DFT results

[r2SCAN] Y3ScGe2C [No. 71]: centre of gravity of the occupied Ge 4p states with respect to the Fermi energy = -2.06 eV, 2p orbital population per C atom (occupied states) = 3.4, centre of gravity of the occupied C 2p states with respect to the Fermi energy = -2.57 eV
[r²SCAN+rVV10] BaGaBi2 [No. 15]: centre of gravity of the occupied Bi 6s states with respect to the Fermi energy = -10.90 eV, 6p orbital population per Bi atom (occupied states) = 3.6, centre of gravity of the occupied Bi 6p states with respect to the Fermi energy = -2.58 eV
[r2SCAN] In4GaBi [No. 71]: centre of gravity of the occupied Ga 4p states with respect to the Fermi energy = -4.24 eV, 6s orbital population per Bi atom (occupied states) = 1.8, centre of gravity of the occupied Bi 6s states with respect to the Fermi energy = -10.61 eV, 6p orbital population per Bi atom (occupied states) = 3.1, centre of gravity of the occupied Bi 6p states with respect to the Fermi energy = -2.71 eV
[r2SCAN] Hf4Nb2C3P3 [C2/c]: centre of gravity of the occupied P 3p states with respect to the Fermi energy = -3.42 eV
[r2SCAN] Zr2AlSb3 [No. 115]: centre of gravity of the occupied Sb 5p states with respect to the Fermi energy = -2.85 eV
[r²SCAN+rVV10] indium monobismuthide (InBi) [No. 129]: centre of gravity of the occupied Bi 6p states with respect to the Fermi energy = -2.43 eV
[r2SCAN] Pa2RhC2 [No. 139]: centre of gravity of the occupied C 2p states with respect to the Fermi energy = -3.00 eV
[r²SCAN+rVV10] AuGaBr5 [No. 15]: centre of gravity of the occupied Br 4p states with respect to the Fermi energy = -2.65 eV
[r²SCAN+rVV10] BaSn2P2 [No. 166]: centre of gravity of the occupied P 3p states with respect to the Fermi energy = -3.37 eV
[r²SCAN+rVV10] Hg2SnI2 [No. 65]: centre of gravity of the occupied I 5p states with respect to the Fermi energy = -2.73 eV
[r²SCAN+rVV10] GeNbTe6 [No. 12]: centre of gravity of the occupied Te 5s states with respect to the Fermi energy = -11.64 eV, 5p orbital population per Te atom (occupied states) = 4.1, centre of gravity of the occupied Te 5p states with respect to the Fermi energy = -3.38 eV
[r2SCAN] Y2Fe2B2C [C2/m]: centre of gravity of the occupied C 2p states with respect to the Fermi energy = -3.93 eV